crystal  case  functional  remark  log10 of the vapor pressure in Pa at 25 °C  log10 of the vapor pressure in Pa at 75 °C  log10 of the vapor pressure in Pa at 125 °C  log10 of the vapor pressure in Pa at 175 °C  sublimation temperature T_sub at a vapour pressure of 1 mmHg [K]
solid Fe(C13H9)(C5H5) (C13H9 has SMILES c1ccc2c(c1)cc1cccc[c-]12)  molecular crystal, space group Cmc21, 2 formula units per primitive cell  PBE0-D4//rev-vdW-DF2  the same calculation in rev-vdW-DF2 missed its lab check on differences between like compounds; melting and decomposition are ignored; this method overstates metal-organics' vapor pressures, on average over tenfold; a very soft mode may overstate the entropy and pressure  -1.1  1.4  3.2  4.6  367